DFT results

P substituting for S (site 1 of 2) in AuAgS4 (P2/c) (1/16 substitution) was studied in optB88-vdW, where its calculated energy gap between occupied and unoccupied states equals 0.000 eV.
Within HSE12, Cu2WO5 (C2/m) is found to have a calculated energy gap between occupied and unoccupied states of 3.912 eV and a largest atomic spin magnetic moment of 0.798 μ_B.
Sn substituting for As in GaAl3P2As2 (Amm2) (1/8 substitution) was studied in HSE06, where its calculated energy gap between occupied and unoccupied states equals 0.000 eV.
Within PBE0, BaAu2GeTe4 (I222) is found to have a calculated energy gap between occupied and unoccupied states of 1.038 eV.
Ag substituting for Cd (site 2 of 3) in ordered Mg0.125Cd0.875S (P3m1) (1/14 substitution) was studied in WC, where its calculated energy gap between occupied and unoccupied states equals 0.000 eV.
Within r2SCAN+D3(BJ), Ta substituting for W in CuWO4 (P21/c) (1/4 substitution) (remark: not the ground state) is found to have a calculated energy gap between occupied and unoccupied states of 0.000 eV.
Cl substituting for S (next to 2 Cd and 2 Zn) in Mg2CdZn3S6 (Cm) (1 in 12) was studied in HSE06, where its calculated energy gap between occupied and unoccupied states equals 0.000 eV.
La substituting for Mo in 2H-MoSe2 (25% La doping) was studied in HSE06+D3(BJ), where its calculated energy gap between occupied and unoccupied states equals 0.000 eV.
Within r2SCAN+SOC, the neutral P vacancy (site 3 of 4) in TaNb5As2P4 (P1) (48-atom supercell) is found to have a calculated energy gap between occupied and unoccupied states of 0.000 eV.
The neutral Br vacancy (next to 1 I) in KIBr6 (P-1) (24-atom supercell) was studied in GGA-PBEsol, where its calculated energy gap between occupied and unoccupied states equals 0.531 eV.
P substituting for S in HgGe2S2 (R-3m) (1/14 substitution) was studied in GGA-PBEsol, where its calculated energy gap between occupied and unoccupied states equals 0.000 eV and its calculated largest gap near EF equals 0.206 eV.
Within HSE06, P substituting for O (site 2 of 8) in Hf3ZrO8 (Pm) (1 in 16) is found to have a calculated energy gap between occupied and unoccupied states of 1.513 eV, a net μ_spin per cell of 1 μ_B and a largest atomic spin magnetic moment of 0.435 μ_B.
Within GGA-PBEsol, Hg substituting for Ga in ordered In0.2Ga0.8Sb (I-4) (1/12 substitution) is found to have a calculated energy gap between occupied and unoccupied states of 0.000 eV.
Zn substituting for Cu in Pt2CuS4 (P2/m) (1/4 substitution) was studied in GGA-PBEsol, where its calculated energy gap between occupied and unoccupied states equals 0.000 eV.
Within HSE06, Sc substituting for Se (site 2 of 2) in ε-InSe (P-6m2) (1/16 substitution) (remark: doubtful: the moment doesn't fit the electron count, so bands are partly filled on this k-mesh) is found to have a calculated energy gap between occupied and unoccupied states of 0.000 eV, a net μ_spin per cell of 1.5 μ_B and a largest atomic spin magnetic moment of 0.652 μ_B.
Se substituting for Zn in ZnWO4 (P2/c) (1/4 substitution) was studied in r²SCAN, where its calculated energy gap between occupied and unoccupied states equals 1.419 eV.
Within r2SCAN+rVV10, Ag2CdSnS4 (Pm) is found to have a calculated energy gap between occupied and unoccupied states of 0.000 eV.
Within SCAN, Pt substituting for Sn in rock salt SnTe (Fm-3m) (1/16 substitution) is found to have a calculated energy gap between occupied and unoccupied states of 0.000 eV.
Within GGA-PBEsol, a neutral Zr-on-Ti antisite in a sheet of ZrTi3Se8 (36-atom cell) is found to have a calculated energy gap between occupied and unoccupied states of 0.000 eV.
Within GGA-PBEsol, La substituting for Ba in BaB6 (Pm-3m) (1/8 substitution) is found to have a calculated energy gap between occupied and unoccupied states of 0.000 eV.
Within SCAN+rVV10, a neutral Ge interstitial in HfPtGe (Pnma) (24-atom supercell) is found to have a calculated energy gap between occupied and unoccupied states of 0.000 eV.
Cu substituting for Cd in Cs2CdS2 (Ibam) (1/6 substitution) was studied in r²SCAN, where its calculated energy gap between occupied and unoccupied states equals 0.430 eV.
CaNi4O8 (R-3m) was studied in optPBE-vdW (remark: doubtful: the moment doesn't fit the electron count, so bands are partly filled on this k-mesh), where its calculated energy gap between occupied and unoccupied states equals 0.000 eV.
Within rev-vdW-DF2, neutral Kr at an interstitial site in ordered Ga0.5Al0.5As (P1) (24-atom supercell) is found to have a calculated energy gap between occupied and unoccupied states of 0.000 eV.
Within r²SCAN, Er substituting for Hf in cubic Hf3N4 (1/12 substitution) is found to have a calculated energy gap between occupied and unoccupied states of 0.000 eV.
C substituting for N (site 4 of 4) in Ta4Nb3N7 (P-6m2) (3.57% C) was studied in HSEsol, where its calculated energy gap between occupied and unoccupied states equals 0.000 eV.
Within HSE06, C substituting for N (site 1 of 4) in Sc6GaN7 (I4/mmm) (2.86% C) is found to have a calculated energy gap between occupied and unoccupied states of 0.000 eV.
Within HISS, Cl substituting for S (site 1 of 3) in La3CrAlS7 (P63) (1 in 14) (remark: doubtful: the run may have ended in a false, metastable or unconverged electronic or spin state) is found to have a calculated energy gap between occupied and unoccupied states of 0.000 eV.
Ga2Al2AsSb3 (Cm) was studied in HSEsol, where its calculated energy gap between occupied and unoccupied states equals 0.131 eV.
Within OFR2, a neutral As interstitial in Ga3AsSb2 (Pmm2) (24-atom supercell) is found to have a calculated energy gap between occupied and unoccupied states of 0.000 eV.
Al substituting for Ga (site 2 of 6) in ordered GaAs0.25Sb0.75 (Cm) (12.5% Al doping) was studied in GGA-PBEsol, where its calculated energy gap between occupied and unoccupied states equals 0.092 eV.
Within BEEF-vdW, Ge substituting for Fe in epsilon-FeSi (1/16 substitution) is found to have a calculated energy gap between occupied and unoccupied states of 0.000 eV.